{"formula": "corundum (alumina)", "case": "nearest-neighbor F_O–Zn_Al pair, charge 0, atom: Al with 5 O at 1.84 to 1.95 Å and 1 F at 1.89 Å, 1.9 Å from the defect", "xc": "HSE06 ΔSCF on r2SCAN geometries", "remark": "such values missed their lab check, which had only other elements", "ΔE_B(Al 2p) relative to the perfect crystal [eV]": 0.43}